First-principles data

| Crystal | Symmetry | Case | Functional | Remark | Result |
|---|---|---|---|---|---|
| the aqueous cleavage of the Si-H bond of SiH(SiH3)2-H (a cluster model of silicon) by F⁻ | - | 2 further explicit waters, etchant at 1 mol/L, associative path | ωB97M-V/SMD//B3LYP-D4 | this method missed its lab check | electronic energy of the reactant complex relative to the isolated reactants -26.0 kJ mol⁻¹; electronic energy of TS1 (Si–F bond formation) relative to the isolated reactants -5.2 kJ mol⁻¹; adduct-intermediate electronic energy measured from the reactants at infinite separation -16.1 kJ mol⁻¹; TS2 electronic energy referenced to the free reactants (Si-H bond-breaking and H-transfer step) 60.8 kJ mol⁻¹; electronic energy of the post-reaction complex with respect to the separated reactants -56.6 kJ mol⁻¹ |
| Cl2 on am-SiO2 with a surface Si-CH3 concentration of 4.1×10¹⁴ cm⁻² | - | coverage 0.69 per nm², reacted: split into CH3Cl (with CH3 from the surface, unbound) and Cl (on Si), 1 Cl-Cl bond opened | ωB97M-V//r2SCAN+rVV10 | not checked against measurements; one small patch, and a learned potential made the glass; other products may be lower | reactive chemisorption energy, gas-phase reference (negative = exothermic) -3.60 eV |
| a-HfO2 (6.7 OH/nm²) | - | reaction [C2H5O]* + MoCl5 → Cl* + [C2H5O]MoCl4 at a full inhibitor layer of ethanol (bound by EtOH + OH* → C2H5O* + H2O; 5.9 per nm²), 1.19 nm² surface unit cell | HSE06-D3(BJ)//r2SCAN+rVV10 | not checked against measurements; one patch of a glass that a learned potential made | reaction energy with the products still adsorbed, referenced to the separated reactants -1.60 eV; ΔE, separated reactants → separated products -0.66 eV |
| thermal ALD of NiAl on Al/Ni-terminated NiAl(110) from NiCl2, then Al(CH3CH(CH2)CH3)3 | - | doses: 10 Pa for 2 s then 100 Pa for 10 s, with 5 s purges | a mean-field microkinetic model on rev-vdW-DF2 (worse than guessing on published processes) | this model missed its lab check; growth from the precursor alone may be false; growth, with solid C favoured; the amount may depend on the film's assumed reach; the co-reactant alone keeps depositing its own metal | net growth per cycle of aluminum at a deposition temperature of 300 °C 8.2 atoms/nm²; net growth per cycle of nickel at a deposition temperature of 300 °C 8.0 atoms/nm² |
| the reaction MoCl4(g) + 4 SiH3CH3(g) → MoSi2(s) + 2 SiCl2(g) + 6 H2(g) + 4 CH3(g) | - | - | ωB97M-V with measured sublimation enthalpies and rev-vdW-DF2's formation energy of the solid | this method missed its lab check | reaction enthalpy at 298 K 5.98 eV |
| diamond cubic Si | Fd-3m, No. 227 | defect pair of an O interstitial defect and a N interstitial defect, charge +1, Cs symmetry, local vibrational mode: the highest of 6 | DFT (r2SCAN) | - | harmonic ¹⁴N → ¹⁵N isotope shift for the defect N atom -27.8 cm⁻¹; harmonic ¹⁶O → ¹⁸O isotope shift for the defect O atom -2.4 cm⁻¹ |
| the reaction NH* → H* + N* on Si-terminated tetragonal WSi2(112) | - | - | rev-vdW-DF2 | the surface itself rearranges | N–H distance in the transition state, breaking bond 1.55 Å; magnitude of the TS imaginary frequency with the slab atoms held fixed 1213 cm⁻¹; net charge on the adsorbate at the saddle point (Bader partitioning) -1.87 e; ZPE correction to Ea,fwd -0.19 eV |
| bare NiSi(010), in the setting Pnma, whose b is the shortest axis | - | surface Ni atom (bonded to 5 Si, and to Se of the adsorbate; level with the adsorbate-free surface's top heavy atom) beside reacted H2Se (split into Se (on Ni and Si) and 2 × H (on Si)), coverage 0.89 per nm² | RPBE ΔSCF on r2SCAN+rVV10 geometries | its lab check passed, but had no case like this; the thin slab distorts; the surface is metastable, as it has a lower form; other products may be lower | XPS chemical shift of Ni 2p3/2 from the substrate component -0.66 eV |
| reaction Al(acac)I2* → Al(acac)I* + I* on Al-terminated θ-CuAl2(001) | - | acac: acetylacetonate | rev-vdW-DF2 | this method missed its lab check; an adsorbate has partly split | activation energy (Ea) relative to the adsorbed reactant state 0.08 eV |
| defective SrTiO3 in the perovskite structure with 1 O vacancy and 1 Ti-site Ca per 4 f.u. | - | lowest-energy configuration found, zero stress, space group Cm, pseudocubic axes with a ≤ b ≤ c | r2SCAN+rVV10 | not checked against measurements; the perovskite cell is partly reconstructed | cell length a 3.892 Å; unit-cell edge length b 3.900 Å; lattice parameter c 4.192 Å; V_cell/Z 63.60 Å3; average inter-octahedral bond angle at the shared anions 160.6 °; greatest deviation of any interaxial angle from 90° 1.7 ° |
| aqueous [Fe(CN)4(H2O)2]²⁻ ion | - | octahedral, singlet, ligand bound by 4 C; ligand, in any protonation state: cyanide | ωB97M-V/SMD//B3LYP-D4 with no outer waters | a species may have a lower form | IAO charge on Fe 0.75 e; mean IAO group charge of a coordinated CN unit -0.75 e; average intrinsic atomic orbital (IAO) charge per coordinated water molecule 0.12 e; most positive IAO partial charge among the hydrogen atoms 0.426 e |
| C–Re pair (neutral atoms, isolated) | - | zero of energy at infinitely separated atoms, lowest electronic state obtained | scalar-relativistic MP2 | not checked against measurements; lacks spin-orbit coupling, which matters here | interaction energy at a separation of 0.8 Å 123.8 eV; interaction energy at a separation of 0.9 Å 69.96 eV; interaction energy at a separation of 1 Å 38.33 eV; interaction energy at a separation of 1.1 Å 19.36 eV; interaction energy at a separation of 1.2 Å 7.940 eV; interaction energy at a separation of 1.3 Å 1.041 eV |